DFT results

Calculations on wurtzite CdS in P6_3mc (-0.5% uniaxial strain along [1-100]) with HSE06 yield a calculated minimum direct energy gap of 2.184 eV, a harmonic average of the effective mass of holes over crystal directions of 0.405 m₀, an energy difference ΔE with respect to the unstrained lattice of 0.161 meV atom⁻¹ and a longitudinal stress in uniaxial tension (+) or compression (−) of -0.270 GPa. In experiments on unstrained CdS (P63mc), the band gap is 2.45 eV (298 K) and the hole mass is 0.8 m_e (density-of-states).
With DD-r2SCANH, we obtain for C10H8I2N2Pt in C2/c (at 1 GPa) a calculated minimum direct energy gap of 3.371 eV.
Calculations on Ge3Si5 in Pmm2 with HSE06 yield a calculated minimum direct energy gap of 1.161 eV.
With HSE06+D3, we obtain for C10H10Br4N2Pt in C2/m (+1.5% shear strain between [001] and [010]) a calculated minimum direct energy gap of 1.779 eV, an energy difference ΔE with respect to the unstrained lattice of -0.053 meV atom⁻¹ and a shearing stress of 0.028 GPa.
Calculations on La3LuSc2O9 in P3m1 (-2% biaxial strain in the (0001) plane) with HSE06 yield a calculated minimum direct energy gap of 4.553 eV, an energy difference ΔE with respect to the unstrained lattice of 9.601 meV atom⁻¹ and a mean in-plane stress (negative in compression) of -5.525 GPa.
Calculations on InSb3S2Te4 in Pm (+2% biaxial strain in the (001) plane, other dimensions held) with HSE06+D3 yield a calculated minimum direct energy gap of 1.112 eV, an energy difference ΔE with respect to the unstrained lattice of 5.900 meV atom⁻¹ and a mean in-plane stress (negative in compression) of 1.488 GPa.
With HSE06, we obtain for CdSe in Fm-3m (+1.8% shear strain between [110] and [001]) (remark: doubtful) a calculated minimum direct energy gap of 1.727 eV. In the lab, unstrained CdSe (P63mc) shows a band gap of 1.74 eV (300 K).
With HSE06, we obtain for AlSe2 in P1 (on the lattice of GaSe2) a calculated minimum direct energy gap of 2.098 eV, an isotropic shear modulus μ (Hill approximation) of 12.07 GPa, an E_Hill of 29.34 GPa, a ν (Hill average) of 0.215, a longitudinal acoustic velocity (polycrystalline average) of 2.948 km s⁻¹ and a shear sound speed (polycrystalline) of 1.775 km s⁻¹.
With HSE06, we obtain for In4MgSSb4 in R3m a calculated minimum direct energy gap of 0.429 eV.
With PBE0, we obtain for InLaOSe2 in P4/nmm a calculated minimum direct energy gap of 2.551 eV.
Calculations on CaHg2MgS7Zn3 in Cm (at 2 GPa) with LDA yield a calculated minimum direct energy gap of 1.363 eV.
With r2SCAN+rVV10, we obtain for bismuthinite (Bi2S3) in Pnma (+3% biaxial strain in the (100) plane) a calculated minimum direct energy gap of 1.665 eV. As measured, Bi2S3 (Pnma) has a smallest direct gap of 1.7 eV (electrodeposited film).